According to DFT-r2SCAN, the Ca-Y-Pd compound CaYPd2 in P4/mmm has a mean atoms-in-molecules (AIM) basin volume for Ca of 14.1 Å^3, a mean atoms-in-molecules (AIM) basin volume for Y of 15.1 Å^3 and a mean atoms-in-molecules (AIM) basin volume for Pd of 28.8 Å^3.